Calculations on Sr<sub>3</sub>MnSi<sub>2</sub>O<sub>8</sub> in No. 164 with r2SCAN+U shifted to the HSE06 gap yield a refractive index at 589 nm (across c) of 1.76 and a refractive index at 589 nm (along c) of 1.80.

With r2SCAN+rVV10 shifted to the HSE06 gap, we obtain for C18H18O6Zn in C2 a refractive index at 589 nm (at 11° from a) of 1.87, a refractive index at 589 nm (at 22° from c) of 1.90 and a refractive index at 589 nm (along b) of 1.98.

With r2SCAN+U shifted to the HSE06 gap, we obtain for BaVF<sub>5</sub> in No. 19 a refractive index at 589 nm (along a) of 1.54, a refractive index at 589 nm (along b) of 1.58 and a refractive index at 589 nm (along c) of 1.57.

With r2SCAN+rVV10 shifted to the HSE06 gap, we obtain for C<sub>22</sub>H<sub>19</sub>CuN<sub>3</sub>O<sub>5</sub>S in No. 1 a refractive index at 589 nm (at 39° from b) of 1.61, a refractive index at 589 nm (at 39° from a) of 1.92 and a refractive index at 589 nm (at 44° from c) of 2.00.

With r2SCAN shifted to the HSE06 gap, we obtain for SrAu<sub>2</sub>O<sub>4</sub> in No. 88 a refractive index at 589 nm (across c) of 2.34 and a refractive index at 589 nm (along c) of 2.59.

With r2SCAN+rVV10 shifted to the HSE06 gap, we obtain for LiTl₂USe₄ in P2/m, no. 10 a refractive index at 589 nm (at 37° from a) of 3.08, a refractive index at 589 nm (along b) of 3.27 and a refractive index at 589 nm (at 20° from c) of 3.60.

With r2SCAN+U shifted to the HSE06 gap, we obtain for Ra<sub>2</sub>CrF<sub>6</sub> in No. 64 a refractive index at 589 nm (along a) of 1.60, a refractive index at 589 nm (along b) of 1.64 and a refractive index at 589 nm (along c) of 1.64.

Calculations on PbSnS2 in Pmc21 with r2SCAN+rVV10 shifted to the HSE06 gap yield a refractive index at 589 nm (along a) of 4.50, a refractive index at 589 nm (along b) of 4.26 and a refractive index at 589 nm (along c) of 4.15.

With r2SCAN+rVV10 shifted to the HSE06 gap, we obtain for Ru(HF<sub>2</sub>)F<sub>4</sub> in No. 2 a refractive index at 589 nm (at 34° from a) of 1.63, a refractive index at 589 nm (at 29° from b) of 1.87 and a refractive index at 589 nm (at 24° from c) of 1.92.

With r2SCAN+rVV10 shifted to the HSE06 gap, we obtain for Te<sub>2</sub>SO<sub>7</sub> in No. 31 a refractive index at 589 nm (along a) of 2.08, a refractive index at 589 nm (along b) of 2.06 and a refractive index at 589 nm (along c) of 2.08.

With r2SCAN+rVV10 shifted to the HSE06 gap, we obtain for LiAg<sub>2</sub>BrCl<sub>2</sub> in No. 36 a refractive index at 589 nm (along a) of 1.89, a refractive index at 589 nm (along b) of 1.92 and a refractive index at 589 nm (along c) of 1.97.

Calculations on IrPSe in No. 14 with r2SCAN shifted to the HSE06 gap yield a refractive index at 589 nm (at 33° from c) of 4.09, a refractive index at 589 nm (along b) of 4.12 and a refractive index at 589 nm (at 20° from a) of 4.38.

With r2SCAN+rVV10 shifted to the HSE06 gap, we obtain for NaBa<sub>2</sub>AlP<sub>3</sub> in No. 12 a refractive index at 589 nm (along b) of 3.09, a refractive index at 589 nm (at 23° from a) of 3.21 and a refractive index at 589 nm (at 41° from c) of 3.31.

With r2SCAN+U shifted to the HSE06 gap, we obtain for MnInF3 in Ama2 a refractive index at 589 nm (along a) of 1.98, a refractive index at 589 nm (along b) of 1.95 and a refractive index at 589 nm (along c) of 1.82.

With r2SCAN+rVV10 shifted to the HSE06 gap, we obtain for Ag2ZnSnTeS3 in Cm a refractive index at 589 nm (along b) of 2.45, a refractive index at 589 nm (at 17° from a) of 2.92 and a refractive index at 589 nm (at 50° from c) of 3.14.

Calculations on Ac3Ga2RhO9 in P-3m1 with r2SCAN shifted to the HSE06 gap yield a refractive index at 589 nm (across c) of 2.18 and a refractive index at 589 nm (along c) of 2.20.

With r2SCAN shifted to the HSE06 gap, we obtain for Fr<sub>3</sub>NpF<sub>6</sub> in No. 12 a refractive index at 589 nm (nearly perpendicular to the ab plane) of 1.55, a refractive index at 589 nm (along b) of 1.56 and a refractive index at 589 nm (at 4° from a) of 1.58.

Calculations on BaCeCl<sub>5</sub> in No. 15 with r2SCAN+U shifted to the HSE06 gap yield a refractive index at 589 nm (at 41° from c) of 1.74, a refractive index at 589 nm (along b) of 1.78 and a refractive index at 589 nm (at 45° from a) of 1.78.

Calculations on K<sub>3</sub>Ni<sub>2</sub>Cl<sub>7</sub> in No. 139 with r2SCAN+U shifted to the HSE06 gap yield a refractive index at 589 nm (across c) of 1.80 and a refractive index at 589 nm (along c) of 1.78.

Calculations on Cs<sub>4</sub>U<sub>3</sub>Si<sub>4</sub>O<sub>17</sub> in No. 8 with r2SCAN+U shifted to the HSE06 gap yield a refractive index at 589 nm (along b) of 1.72, a refractive index at 589 nm (perpendicular to the bc plane) of 1.76 and a refractive index at 589 nm (along c) of 1.91.

Calculations on Na<sub>2</sub>LiPdF<sub>6</sub> in No. 14 with r2SCAN shifted to the HSE06 gap yield a refractive index at 589 nm (at 5° from a) of 1.59, a refractive index at 589 nm (along b) of 1.62 and a refractive index at 589 nm (nearly perpendicular to the ab plane) of 1.64.

With r2SCAN shifted to the HSE06 gap, we obtain for KCdBO<sub>3</sub> in No. 194 a refractive index at 589 nm (across c) of 1.75 and a refractive index at 589 nm (along c) of 1.73.

Calculations on Li₆USe₆ in R3̄m, no. 166 with r2SCAN+rVV10 shifted to the HSE06 gap yield a refractive index at 589 nm (across c) of 2.74 and a refractive index at 589 nm (along c) of 2.66.

Calculations on YGaTe3 in Ama2 with r2SCAN+rVV10 shifted to the HSE06 gap yield a refractive index at 589 nm (along a) of 3.51, a refractive index at 589 nm (along b) of 3.07 and a refractive index at 589 nm (along c) of 3.45.